formula & space group & system & theory & remark & result \\
\hline
bare (110) surface of rutile GeO2 & - & top Ge atom (originally bonded to 5 O) carrying 4 HCOO (the surface has 4 H on its O atoms), cell area 1.43 nm² & r2SCAN+rVV10 & a state may be metastable; sensitive to the slab's thickness & Bader charge of the Ge atom 2.55 e; total Bader charge of the ligands -2.59 e; outward shift of the Ge atom 3.25 Å; d_min(Ge–surface) 1.82 Å; no. of Ge-surface bonds left 1 \\
clean InAs(110) & - & neutral Ge atom on In's site, 1.57 nm² cell & r2SCAN+rVV10 & - & Bader charge of the Ge atom in the top atomic layer 0.36 e; net Bader charge on the Ge atom in the second atomic layer 0.47 e; q(Ge) from Bader partitioning, layer 3 0.49 e; net atomic charge of Ge from Bader analysis, fourth atomic layer 0.50 e; Bader charge of Ge in the sixth atomic layer 0.50 e \\
orthorhombic ZrPbO3 & Pbam & substitutional Ge on the Pb site (Ge_Pb), lattice site 4g, 4 bonds to O averaging 2.50 Å & r2SCAN & - & germanium Bader net charge at a total defect charge of +2 2.37 e; germanium Bader net charge at a total defect charge of 0 1.30 e; germanium Bader net charge at a total defect charge of -2 0.45 e \\
cubic Al3GaP4 & P-43m & substitutional Ge on the Ga site (Ge_Ga), chemically ordered alloy & r2SCAN & - & germanium Bader net charge at a total defect charge of +1 0.79 e \\